DFT results

Q: What does r²SCAN give for diffusion of the substitutional Cl–Al-vacancy pair along the Σ3 (112)[1-10] STGB of CsCl-type RhAl (remark: not checked against measurements)?
A: The migration energy along [1-10] is 2.87 eV, the migration energy along [11-1] is 3.57 eV, the minimum migration barrier over directions, relative to the bulk value is 0.58 eV and the migration barrier in the easiest direction minus the bulk's, plus the segregation energy is -0.70 eV.

Task: estimate the RPBE on r²SCAN geometries result for interstitial Mn (Mn_{i}) diffusion in titanium diboride (TiB2) in P6/mmm, No. 191 (remark: not checked against measurements).
Answer: activation energy for migration within the (001) plane 0.36 eV and upper bound on the migration barrier for three-dimensional diffusion 1.78 eV

Q: What does r²SCAN give for interstitial Ir (Ir_{i}) diffusion in Ti2CN in I41/amd, No. 141 (atomically ordered alloy) (remark: not checked against measurements)?
A: The migration energy along [100] is 0.67 eV, the migration barrier in all three dimensions is 1.10 eV and the highest saddle-point energy along the Ir diffusion path relative to bulk Ir is 10.32 eV.

Task: estimate the RPBE on r²SCAN geometries result for vacancy-mediated migration of Re in ruthenium monosilicide (RuSi) in Pm-3m, No. 221 (replacing silicon, with a silicon-site vacancy as its partner) (remark: not checked against measurements; activation energies built on it missed their lab check).
Answer: migration barrier in all three dimensions 1.94 eV and highest transition-state energy among the impurity hops, referenced to the ground-state impurity–vacancy complex 1.94 eV

Task: estimate the optB86b-vdW on r²SCAN geometries result for vacancy-mediated migration of Pd in tantalum nitride (TaN) in P-62m, No. 189 (replacing tantalum, with a tantalum-site vacancy as its partner) (remark: not checked against measurements; activation energies built on it missed their lab check).
Answer: migration energy along [001] 3.79 eV, upper bound on the migration barrier for three-dimensional diffusion 5.13 eV and highest transition-state energy among the impurity hops, referenced to the ground-state impurity–vacancy complex 3.79 eV

Q: What does r²SCAN give for Li migration by the interstitial mechanism in rhombohedral LaAlO3 in R-3c (path: the lowest for long-range travel, charge +1) (remark: not checked against measurements)?
A: The activation barrier for hopping is 0.71 eV.

Task: estimate the r²SCAN result for Rh migration by the vacancy mechanism in W in Pm-3n (on W's site, paired with a vacancy of W) (remark: not checked against measurements).
Answer: migration barrier in all three dimensions 3.39 eV, highest transition-state energy among the impurity hops, referenced to the ground-state impurity–vacancy complex 3.02 eV and binding energy of the solute–vacancy pair (positive values mean binding) 0.30 eV

Task: estimate the HSE06 result for diffusion of the pair of substitutional As and a vacancy on Si sites along the Σ9 (221)[1-10] symmetric tilt grain boundary in diamond-cubic Si (with charge 0) (remark: not checked against measurements; the saddle's electronic state is unsure).
Answer: migration energy along [1-10] 1.49 eV, minimum migration barrier over directions, relative to the bulk value 0.32 eV and migration barrier in the easiest direction minus the bulk's, plus the segregation energy -0.18 eV

Task: estimate the optB86b-vdW on r²SCAN geometries result for interstitial Na (Na_{i}) diffusion in trimolybdenum silicide (Mo3Si) in Pm-3n, No. 223 (remark: not checked against measurements).
Answer: migration barrier in all three dimensions 0.53 eV and highest saddle-point energy along the Na diffusion path relative to bulk Na 9.82 eV

Q: What does r²SCAN give for Hf migration by the vacancy mechanism in Ru2Al3 in I4/mmm (on Al's site, paired with a vacancy of Al) (remark: not checked against measurements; a lower, disordered structure isn't counted; an upper bound; activation energies built on it missed their lab check)?
A: The activation energy for migration within the (001) plane is 1.51 eV, the upper bound on the migration barrier for three-dimensional diffusion is 3.95 eV and the highest transition-state energy among the impurity hops, referenced to the ground-state impurity–vacancy complex is 1.05 eV.

Task: estimate the r²SCAN result for diffusion of the pair of substitutional Ag and a vacancy on Si sites along the (211) twin boundary in C11b WSi2 (remark: not checked against measurements).
Answer: migration energy along [1-20] 2.12 eV, migration energy along [21-5] 2.12 eV and minimum migration barrier over directions, relative to the bulk value 1.29 eV

Task: estimate the RPBE on r²SCAN geometries result for interstitial vanadium diffusion in titanium nitride (TiN) in Fm-3m, No. 225 (remark: not checked against measurements).
Answer: migration barrier in all three dimensions 0.32 eV and highest saddle-point energy along the V diffusion path relative to bulk V 7.92 eV

Q: What does RPBE on r²SCAN geometries give for vacancy-mediated migration of Sb in palladium silicide (Pd2Si) in P-62m, No. 189 (replacing palladium, with a palladium-site vacancy as its partner) (remark: not checked against measurements; the whole cell distorts, so it may depend on the cell's size; an upper bound; activation energies built on it missed their lab check)?
A: The activation energy for migration within the (001) plane is 1.15 eV, the upper bound on the migration barrier for three-dimensional diffusion is 2.29 eV and the highest transition-state energy among the impurity hops, referenced to the ground-state impurity–vacancy complex is 1.14 eV.

Q: What does RPBE on r²SCAN geometries give for vacancy-mediated migration of Re in dinickel silicide (Ni2Si) in Pnma, No. 62 (Ni-site species + V_Ni pair, cell setting with b < a < c) (remark: not checked against measurements; activation energies built on it missed their lab check)?
A: The migration energy along [010] is 1.67 eV, the upper bound on E_m for in-plane migration in (100) is 2.40 eV, the upper bound on the migration barrier for three-dimensional diffusion is 2.63 eV and the highest transition-state energy among the impurity hops, referenced to the ground-state impurity–vacancy complex is 1.67 eV.